DFT results

compound & symmetry & method & result \\
\hline
Al$_{3}$Sc$_{2}$Ge & R$\bar{3}$m, rhombohedral & r2SCAN & mean Bader basin volume (Sc) 12.9 Å³; mean Bader basin volume (Al) 17.4 Å³; mean Bader basin volume (Ge) 27.9 Å³ \\
C12H10AgN5O3 & P-1 & r2SCAN+rVV10 & mean Bader basin volume (Ag) 21.4 Å³; mean Bader basin volume (C) 10.1 Å³; mean Bader basin volume (O) 16.0 Å³; mean Bader basin volume (N) 10.4 Å³; mean Bader basin volume (H) 5.6 Å³ \\
IrCu8 & I4/mmm & r2SCAN & mean Bader basin volume (Ir) 17.3 Å³; mean Bader basin volume (Cu) 11.1 Å³ \\
Sc$_{5}$NCl$_{8}$ & C2/m, monoclinic & r2SCAN & mean Bader basin volume (Sc) 10.7 Å³; mean Bader basin volume (N) 15.9 Å³; mean Bader basin volume (Cl) 27.5 Å³ \\
IrCeGe$_{3}$ & I4mm, tetragonal & r2SCAN & mean Bader basin volume (Ce) 20.9 Å³; mean Bader basin volume (Ir) 23.2 Å³; mean Bader basin volume (Ge) 18.1 Å³ \\
TaV5C6 & C2/m & r2SCAN & mean Bader basin volume (Ta) 9.9 Å³; mean Bader basin volume (V) 7.5 Å³; mean Bader basin volume (C) 10.7 Å³ \\
RhBa$_{2}$C$_{2}$ & P$\bar{3}$m1, trigonal & r2SCAN & mean Bader basin volume (Ba) 29.2 Å³; mean Bader basin volume (Rh) 29.8 Å³; mean Bader basin volume (C) 14.8 Å³ \\
HfGe & P6$_{3}$/mmc, hexagonal & r2SCAN & mean Bader basin volume (Hf) 15.3 Å³; mean Bader basin volume (Ge) 24.0 Å³ \\
Hf2RhAs & P21/m & r2SCAN & mean Bader basin volume (Hf) 14.3 Å³; mean Bader basin volume (Rh) 22.9 Å³; mean Bader basin volume (As) 22.2 Å³ \\
ZnCuZrSc & F$\bar{4}$3m, cubic & r2SCAN & mean Bader basin volume (Sc) 11.6 Å³; mean Bader basin volume (Zr) 17.2 Å³; mean Bader basin volume (Cu) 21.0 Å³; mean Bader basin volume (Zn) 21.4 Å³ \\
hexagonal WO3 & P6/mmm & r2SCAN & mean Bader basin volume (W) 8.6 Å³; mean Bader basin volume (O) 14.5 Å³ \\
CuK$_{2}$GeBr$_{5}$ & Cmc2$_{1}$, orthorhombic & r2SCAN+rVV10 & mean Bader basin volume (K) 20.8 Å³; mean Bader basin volume (Cu) 16.7 Å³; mean Bader basin volume (Ge) 18.1 Å³; mean Bader basin volume (Br) 36.1 Å³ \\
TcCs$_{2}$I$_{4}$Br$_{2}$ & C2/m, monoclinic & r2SCAN+rVV10 & mean Bader basin volume (Cs) 38.1 Å³; mean Bader basin volume (Tc) 15.3 Å³; mean Bader basin volume (I) 46.3 Å³; mean Bader basin volume (Br) 36.7 Å³ \\
Ti$_{5}$Ge$_{2}$Sb & I4/mcm, tetragonal & r2SCAN & mean Bader basin volume (Ti) 12.5 Å³; mean Bader basin volume (Ge) 21.6 Å³; mean Bader basin volume (Sb) 29.0 Å³ \\
Ta$_{2}$TiRa$_{3}$O$_{9}$ & P$\bar{1}$, triclinic & r2SCAN+U & mean Bader basin volume (Ra) 23.8 Å³; mean Bader basin volume (Ti) 9.8 Å³; mean Bader basin volume (Ta) 9.3 Å³; mean Bader basin volume (O) 12.9 Å³ \\
Ce$_{2}$CaCs$_{3}$S$_{6}$ & C2/m, monoclinic & r2SCAN+rVV10 & mean Bader basin volume (Cs) 36.4 Å³; mean Bader basin volume (Ca) 13.9 Å³; mean Bader basin volume (Ce) 19.5 Å³; mean Bader basin volume (S) 33.5 Å³ \\
Ni5RuRh4 & C2/m & r2SCAN & mean Bader basin volume (Ni) 10.6 Å³; mean Bader basin volume (Ru) 13.7 Å³; mean Bader basin volume (Rh) 14.3 Å³ \\
BiLiB$_{2}$O$_{5}$ & C2/c, monoclinic & r2SCAN & mean Bader basin volume (Li) 3.3 Å³; mean Bader basin volume (Bi) 19.3 Å³; mean Bader basin volume (B) 1.7 Å³; mean Bader basin volume (O) 16.3 Å³ \\
Cs4PbO4 & P21/c & r2SCAN+rVV10 & mean Bader basin volume (Cs) 34.9 Å³; mean Bader basin volume (Pb) 18.8 Å³; mean Bader basin volume (O) 18.6 Å³ \\
Pa$_{4}$H$_{15}$ & I$\bar{4}$3d, cubic & r2SCAN & mean Bader basin volume (Pa) 18.5 Å³; mean Bader basin volume (H) 6.5 Å³ \\
Zn$_{2}$CaAs$_{2}$ & P$\bar{3}$m1, trigonal & r2SCAN & mean Bader basin volume (Ca) 13.9 Å³; mean Bader basin volume (Zn) 15.1 Å³; mean Bader basin volume (As) 30.0 Å³ \\
PdInBi3 & C2/m & r2SCAN+rVV10 & mean Bader basin volume (Pd) 20.6 Å³; mean Bader basin volume (In) 23.8 Å³; mean Bader basin volume (Bi) 30.7 Å³ \\
Ir$_{3}$HfB$_{4}$ & P6$_{3}$/m, hexagonal & r2SCAN & mean Bader basin volume (Hf) 11.1 Å³; mean Bader basin volume (Ir) 16.2 Å³; mean Bader basin volume (B) 6.8 Å³ \\
ThCr2Si2-type LaCo2P2 & I4/mmm & r2SCAN & mean Bader basin volume (La) 20.9 Å³; mean Bader basin volume (Co) 11.4 Å³; mean Bader basin volume (P) 18.1 Å³ \\